GGA-PBEsol predicts that a neutral Se vacancy in a sheet of VSe2H (48-atom cell) has an ionization potential (IP) of 5.53 eV.